Computed values

r2SCAN meta-GGA predicts that monoclinic Co6 Fe1 (space group C2/m, no. 12) has a formation energy per atom of -0.06 eV atom⁻¹.

DFT (PBEsol) gives L12 TiAl3 (space group Pm-3m, no. 221) a crystallographic density Dx of 3.47 g/cm³, an E_compound − E_competing phases of 35 meV atom⁻¹ and a density of states at the Fermi level of 0.59 per eV per atom. When TiAl3 (I4/mmm) is measured, the density is 3.4 g/cm³.